[hybrid DFT (HSE06)] wurtzite AlN [P63mc], Ni on Al's site, charge +1, spin 1, about C3v symmetry, nucleus: Al with 4 N at 1.87 to 1.94 Å, 3.13 Å from the atom with the most spin, mean of 3 alike (remark: may be spin-contaminated; the isotropic part lacks core polarization): isotropic ²⁷Al hyperfine coupling a = 7.51 MHz, axial ²⁷Al hyperfine coupling b (A∥ = a + 2b) = 0.52 MHz